beta-gallia, Be atom occupying a Ga lattice site next to a S atom occupying an O lattice site (Be(Ga)–S(O)), charge +3, on the O site with 4 Ga at 1.87 to 2.07 Å and the Ga site with 6 O at 1.94 to 2.07 Å, atom: Be with 3 O at 1.58 to 1.65 Å and 1 S at 2.12 Å, part of the defect / HSE06 ΔSCF on r2SCAN geometries (remark: such values missed their lab check, which had only other elements) / core-level Be 1s binding-energy shift (relative to Be on Ga's site at charge -1): 1.74 eV
(101)-oriented alpha-cristobalite SiO2 with 4.9 Q3 Si-OH surface sites per nm², band of the rock of CH3 bonded to C (mixed with the skeletal bend at O bonded to two Al and C; skeletal bend at Al bonded to C and three O; the 5th highest in wavenumber of 5 such; 3 modes per cell) at the reacting site after the step O-SiMe3* + [AlMe2(OiPr)]2 → O-Al2Me3(OiPr)2* + SiMe4 (earlier: SiMe3(NMe2) binds at O-H and loses NMe2 as HNMe2), 1.6 nm² cell / r2SCAN+rVV10 (remark: such values missed their lab check in r2SCAN+rVV10; the product may have lower forms; less sure, as it couples to atoms that were held) / harmonic wavenumber of the band's lowest mode: 423 cm-1 / harmonic wavenumber of the band's highest mode: 453 cm-1 / harmonic wavenumber (as seen by a field normal to the surface): 425 cm-1 / harmonic wavenumber (as seen by a field parallel to the surface): 443 cm-1
W-substituted Zn2SnO4 (P4122) (3.12% Zn-site substitution, [W] = 7.7×10²⁰ cm⁻³), periodic array of neutral dopants, site beside 6 O, at the undoped r2SCAN lattice, site symmetry 2, no spin-orbit coupling / LAK on r2SCAN geometries (remark: not checked against measurements) / mean energy of the majority-spin W d level in the conduction band (above the valence band edge): 2.45 eV / bottom of the majority-spin W d level in the conduction band (above the valence band edge): 2.17 eV / top of the majority-spin W d level in the conduction band (above the valence band edge): 2.60 eV / filling of the majority-spin W d level in the conduction band: 100 % / share on W of the majority-spin W d level in the conduction band: 78 %
magnesium metal (Mg) in P6_3/mmc, hexagonal, cleavage along the (10-10) plane, cut between atomic planes 1.83 Å apart / r²SCAN / rigid separation energy (at a rigid opening of 0.15 Å): 0.029 J/m² / rigid separation energy (at a rigid opening of 0.3 Å): 0.103 J/m² / rigid separation energy (at a rigid opening of 0.45 Å): 0.206 J/m² / rigid separation energy (at a rigid opening of 0.6 Å): 0.323 J/m² / rigid separation energy (at a rigid opening of 0.7 Å): 0.405 J/m² / rigid separation energy (at a rigid opening of 0.8 Å): 0.487 J/m²
calcium fluoride (CaF2) in Fm-3m, cubic, diffusion of interstitial Ag, path: the lowest for long-range travel, charge 0 / PBEsol (remark: the supercell may bias an open shell's anisotropy; not checked against measurements) / lowest principal value of the saddle's elastic dipole less the ground state's orientation average (positive if it expands the crystal): -3.0 eV / middle principal value of the saddle's elastic dipole less the ground state's orientation average (positive if it expands the crystal): -0.1 eV / highest principal value of the saddle's elastic dipole less the ground state's orientation average (positive if it expands the crystal): 3.9 eV
monoclinic zirconium oxide in P2_1/c, monoclinic, C atom occupying an O lattice site next to a C atom occupying an O lattice site (C(O)–C(O)), charge +1, spin 1/2, on the O site with 3 Zr at a mean 2.09 Å and the O site with 3 Zr at a mean 2.09 Å, about C1 symmetry, nucleus: Zr with 5 O at 2.09 to 2.20 Å and 2 C at 2.24 to 2.33 Å, 2.33 Å from the atom with the most spin / r2SCAN on HSE06 geometries / net spin on the atom (in its Voronoi cell): 0.186 electrons
the transition state in the aqueous cleavage of the Ti-N bond of TiF3-NHTi(OH)3 (a cluster model of the oxidised surface of a nitride of Ti) by acid hydrolysis with H3O⁺, 3 further explicit waters, etchant at 1 mol/L, hydrolysis; at this point: Ti-N breaks and H transfer / B3LYP-D4/C-PCM / Ti-N distance (bond to the leaving group): 2.757 Å / magnitude of the imaginary frequency: 169 cm-1
amorphous Ga-Zn-O with Ga:Zn = 1:1, Ga atom (bonded to 4 O; 2.71 Å from the defect) at interstitial H (charge +1; as a hydroxyl; nearest metals Zn at 2.4 Å, Zn at 2.4 Å, Zn at 2.6 Å, Ga at 2.7 Å and Zn at 2.7 Å) / r²SCAN (remark: not checked against measurements; a learned potential made the glass; includes a lasting rearrangement of the glass; without the cell's charged background, about 0.2 eV higher per unit of positive charge; with the core hole its sign may differ) / initial-state Ga 1s binding-energy shift (relative to its element's mean in the defect-free film): 0.14 eV / initial-state Ga 1s binding-energy shift (relative to the same atom without the defect): 0.08 eV
zirconium diboride (ZrB2) in P6/mmm, hexagonal, Pd atom occupying a Zr lattice site (Pd(Zr)), rich limits set by the pure elements or spontaneous vacancies, ignoring other compounds / RPBE on r2SCAN geometries (remark: not checked against measurements; may not be converged with the cell's size) / solution energy (Zr-rich, Pd from bulk Pd): 4.80 eV / solution energy (B-rich, Pd from bulk Pd): 1.81 eV
amorphous Ga-Zn-O with Ga:Zn = 2:1, Ga atom (neighbours O at 1.80, 1.84, 1.87 and 1.88 Å; nearest metal Ga at 2.93 Å; 2.28 Å from the defect) at interstitial H (charge +1; as a hydroxyl; nearest metals Ga at 2.3 Å, Ga at 2.4 Å, Ga at 2.6 Å, Ga at 3.3 Å and Ga at 3.3 Å) / r²SCAN (remark: not checked against measurements; a learned potential made the glass; without the cell's charged background, about 0.2 eV higher per unit of positive charge; with the core hole its sign may differ) / initial-state Ga 1s binding-energy shift (relative to its element's mean in the defect-free film): 0.06 eV / initial-state Ga 1s binding-energy shift (relative to the same atom without the defect): 0.22 eV
clean Ta(110), ordered monolayer of the thiol C11H24S (R-SH → RS* + ½ H2, R = undecyl), 3.72 molecules per nm², 2 per cell / rev-vdW-DF2 (remark: this kind of calculation missed its lab check) / monolayer thickness (from the uncoated surface's top atom to the molecules', not counting H): 11.9 Å
amorphous In-Zn-O with In:Zn = 1:5, nearest metal to an H on metal at interstitial H (charge -1) / LAK ΔSCF on r2SCAN geometries (remark: not checked against measurements; a learned potential made the glass; some sites aren't minima in HSE06; some sites include a lasting rearrangement of the glass; most sites probably have a lower form) / scatter (1σ) of the core-level Zn 2p binding-energy shift (over 22 sites where that is Zn): 0.28 eV
inward transport of silicon atoms at the (10-11)-oriented ruthenium surface, 1.5 Si atoms/nm², from its most stable site on the surface to that 2.15 to 4.3 Å deep / rev-vdW-DF2 (remark: not checked against measurements; the saddle leads to a state with a displaced host atom) / rate prefactor (300 °C): 2.7e+12 s⁻¹
uncoated RuAl(110) substrate, ordered monolayer of the phosphonic acid C2H7O3P (R-PO(OH)2 → RPO3H* + ½ H2, R = ethyl) / rev-vdW-DF2 (remark: this kind of calculation missed its lab check; r2SCAN+rVV10's magnetism here may be an artefact) / packing density with the lowest energy per molecule (out of 3.19 and 3.99): 3.99 molecules/nm²
Ge(110) slab with H atoms on the remaining surface sites, band of the Ge-H stretch of GeH bonded to three Ge (2 modes per cell) beside the reacting site before the step BH3(g) → BH2* + H* (at two bonded surface atoms (bare Ge and bare Ge)), 1.4 nm² cell / PBEsol / harmonic wavenumber (intensity-weighted mean): 1973 cm-1
CoSi2 in Fm-3m, dissolved Ga, rich limits set by the pure elements or spontaneous vacancies, ignoring other compounds / PBEsol on r2SCAN geometries (remark: not checked against measurements; a lower, disordered structure isn't counted; this route is in doubt) / equilibrium activation energy of diffusion as an interstitial, from its most stable site (Co-rich): 4.50 eV / equilibrium activation energy of diffusion as an interstitial, from its most stable site (Si-rich): 3.87 eV
AlN(10-10), with one NH2 on each top Al and one H on each top N, B atom (bonded to 3 Cl, and to N of the surface) of intact adsorbed BCl3, coverage 1.08 per nm² / HSE06 ΔSCF on r2SCAN+rVV10 geometries (remark: not checked against measurements) / core-level B 1s binding-energy shift (relative to B bonded to 3 Cl in gaseous BCl3): -3.33 eV
Sr-doped antipolar orthorhombic Pbca Hf0.5Zr0.5O2 with 3.12% Sr on the cation sites and 1.56% charge-compensating O vacancies on the O sites, clamped to the polar phase's (001) plane at -3% biaxial strain, in its own lowest orientation, one quasi-random Zr16Hf15SrO63 cell / LDA (remark: not checked against measurements) / energy relative to the polar Pca21 film: -87.2 meV per formula unit
clean Rh(111), band of the C-O stretch of O bonded to C and Rh (one mode per cell) at the reacting site after the step CoCp(CO)2 → Co(C5H5)(CO)* + CO*, 1.0 nm² cell / r2SCAN+rVV10 (remark: the product may have lower forms) / mean length of the stretching bonds: 1.237 Å / Cartesian force constant between the bond's two atoms (along the bond): 50.9 eV/Å²
tungsten disilicide (WSi2) in I4/mmm, tetragonal, one S atom captured by the Si monovacancy / r²SCAN (remark: not checked against measurements) / log10 of the vacancies per host atom needed to trap half of the S (100 °C): -95.4 / log10 of the vacancies per host atom needed to trap half of the S (400 °C): -53.0 / log10 of the vacancies per host atom needed to trap half of the S (800 °C): -33.4
amorphous In-Ga-Zn oxide (In:Ga:Zn = 1:2:1), O atom (bonded to 2 In and 2 Ga; 3.50 Å from the defect) at an O vacancy holding two H (charge 0; as two H on metals; the missing O was bonded to 2 In, 1 Ga and 1 Zn; nearest metals Zn at 2.1 Å, In at 2.2 Å, Ga at 2.3 Å, In at 2.4 Å and In at 3.3 Å) / HSE06 on r2SCAN geometries (remark: such values missed their lab check; a learned potential made the glass) / quadrupole coupling C_Q of ¹⁷O: 2.32 MHz
monoclinic HfO2 in P21/c, interstitial P, charge +3, no free-carrier scattering, 1e20 defects/cm³, averaged over directions / HSE06 (partly with r2SCAN force constants) + T-matrix and Boltzmann transport (remark: the same calculation in r2SCAN missed its lab check on dopants that give free carriers; the defect's scattering is probably a little low; the host's anharmonic force constants fit less well than usual) / lattice thermal conductivity at 300 K (with only the defect's force-constant change, as if it had no mass): 9.66 W/(m K)
sinoite (disilicon dinitride oxide), P atom occupying a Si lattice site (P(Si)), net spin 0 μB at charge -1 and 1 μB at charge -2 / DD-r2SCAN (remark: it has rearranged away from the named sites; one charge is never the lowest (negative U)) / transition level above valence band (-1/-2): 7.16 eV / transition level below conduction band (-1/-2): 0.89 eV
zinc blende SiGe in F-43m, cubic, Sb atom occupying a Si lattice site next to a Si vacancy (Sb(Si)–V(Si)), an ordered alloy, net spin 2 μB at charge -1 and 1 μB at charge -2 / HISS (remark: the same atoms are lower as another defect; the spin is unsure; it has rearranged away from the named sites; such values missed their lab check) / relaxation energy (charge -2, from the geometry of charge -1): 0.64 eV
TaF5/Al-terminated Al3Ta(110) with an Ta precoverage of 17.9 nm⁻², 1.4 nm² cell / RPBE//rev-vdW-DF2 (remark: the same calculation in rev-vdW-DF2 missed its lab check on clean surfaces; an adsorbed state may be short-lived; it may split as it lands) / adsorption energy (negative if bound): -2.93 eV / change in adsorption energy from the clean surface (positive if weaker): -2.05 eV
MgO in Fm-3m, vacancy of O, net spin 0 μB at charge +2 and 1 μB at charge +1 / HSE06 (remark: such values missed their lab check) / relaxation energy (charge +2, from the geometry of charge +1): 1.22 eV / Huang Rhys factor (charge +2, from the geometry of charge +1): 18 / effective phonon energy (charge +2, along the +2/+1 configuration coordinate): 58 meV / relaxation energy (charge +1, from the geometry of charge +2): 1.25 eV / Huang Rhys factor (charge +1, from the geometry of charge +2): 19 / effective phonon energy (charge +1, along the +2/+1 configuration coordinate): 60 meV
the aqueous cleavage of the Si-Si bond of SiF3-SiH(SiH3)2 (a cluster model of silicon) by HF, 3 further explicit waters, etchant at 1 mol/L, associative path / ωB97M-V/SMD//B3LYP-D4 (remark: this method missed its lab check; the change with temperature is unreliable; B3LYP-D4 and ωB97M-V disagree, so the saddle may be misplaced; a lower path may exist) / Gibbs energy barrier at 80 °C (largest rise from the reactants or any minimum reached first): 92.5 kJ/mol / log10 of the Eyring rate per bond in s⁻¹ (80 °C, 1 mol/L of etchant): -0.8
RhCl3···SiHCl3 precursor complex on the gas-phase oxidative-addition pathway to RhH(SiCl3)Cl3, singlet / r2SCAN-D4//ωB97X-D3(BJ) (remark: not checked against measurements; a ground state's spin is unsure) / enthalpy at 298 K relative to the separated reactants: -55.1 kJ/mol
the gas-phase ligand exchange MoCl4 + GeH4 → MoHCl3 + GeH3Cl / ωB97M-V//ωB97X-D3(BJ) (remark: not checked against measurements) / activation enthalpy at 298 K (from separated reactants, triplet path): 103.8 kJ/mol
Si(NH2)(OH)2-NHSiH3 cluster model of silicon nitride at the third transition state of Si–N cleavage by H2F3⁻(aq), 3 further explicit waters, etchant at 1 mol/L, associative path; at this point: Si-N breaks / B3LYP-D4/C-PCM / Si-N distance (bond to the leaving group): 2.814 Å / magnitude of the imaginary frequency: 46 cm-1
reaction CH3* → CH2* + H* on Al-terminated Al3Ti(110) precovered with 8.6 CH3 per nm², 1.4 nm² cell / RPBE//rev-vdW-DF2 (remark: the layer has a lower arrangement that the search missed; the surface itself rearranges; the layer rearranges into a lower form than its reference; the layer is metastable; only an estimate, as no saddle converged) / energy of the transition state less that on the clean surface, both relative to the gas: 1.27 eV
gas-phase formation of SiCl(OH)3 and CH4 from SiCl(CH3)(OH)2 and H2O by protonolysis / ωB97M-V//ωB97X-D3(BJ) (remark: this method missed its lab check on activation energies; a lower saddle may exist) / activation enthalpy at 298 K (from separated reactants, singlet path): 153.4 kJ/mol